Calculated properties

Crystal, Space group, Case, Theory, Remark, Result
alpha-quartz SiO2, P3221, N on O's site next to interstitial H, DFT-HSE06, N_O–H_i(-2) is lower with its parts further apart, (2-/0) level relative to the valence band maximum 7.44 eV; (2-/0) level's depth below the conduction band minimum 0.34 eV
anhydrite (CaSO4), -, vacancy on the Ca sublattice (V_Ca), DFT-HSE06, further charges may be stable, acceptor ionization energy (1-/0) 1.16 eV; (1-/0) level's depth below the conduction band minimum 6.93 eV; (2-/1-) level relative to the valence band maximum 1.49 eV; (2-/1-) level's depth below the conduction band minimum 6.60 eV
monoclinic HfO2, P21/c, Ba on Hf's site next to Ba on Hf's site, DFT-r2SCAN, the host may rearrange around Ba_Hf(0), binding energy Eb for Ba_Hf⁰ + Ba_Hf⁰ -> (Ba_Hf-Ba_Hf)⁰ (> 0 is attractive) 1.88 eV
Al1 N1, -, Ge–Si defect pair (Ge_Al–Si_Al), DFT-r2SCAN, -, (0/2+) level relative to the valence band maximum 3.47 eV; (2-/0) level relative to the valence band maximum 4.80 eV
Co2 Ni1 V1, "R-3m, rhombohedral", "(0001) facet, terminated by 3 Co over V", DFT-r2SCAN, -, WF 4.88 eV
As2 Ge2 Se5, "P-3m1, trigonal", "vacancy on the As sublattice (V_As), at the defect's most favorable μ limit", r2SCAN+rVV10 with HSE06 band edges, "By its imaginary polar vibration the perfect crystal would distort at 0 K, and these numbers are for the undistorted form; Its formation energy is below zero at every Fermi level, so either the crystal takes up this defect in bulk, or a competing phase that would limit it isn't listed", formation energy in the 0 charge state with the Fermi level at the valence band maximum -0.51 eV; formation energy in the -1 charge state with the Fermi level at the valence band maximum -0.51 eV; formation energy in the -2 charge state with the Fermi level at the valence band maximum -0.50 eV; formation energy in the -3 charge state with the Fermi level at the valence band maximum -0.49 eV
2H-MoS2, "P63/mmc, hexagonal", interstitial Co atom (Co_i), r2SCAN+rVV10 with HSE06 band edges, -, FWHM at 300 K of the luminescence from hole capture by a centre of charge -1 0.17 eV
SrBi6O4(PO4)4, P-1, "Sn on Bi's site, site 2i at 0.19 0.7 0.67, in the growth that favours it most", r2SCAN with HSE06 band edges, further charges may be stable, formation energy in the +1 charge state with the Fermi level at the valence band maximum -1.05 eV; formation energy in the 0 charge state with the Fermi level at the valence band maximum 1.37 eV; formation energy in the -1 charge state with the Fermi level at the valence band maximum 3.67 eV